First-principles data

With PBEsol+U, we obtain for TlNiAlF6 [P312, trigonal] (+1.2% biaxial strain in the (0001) plane) a mean atomic volume of 15.3 Å3/atom.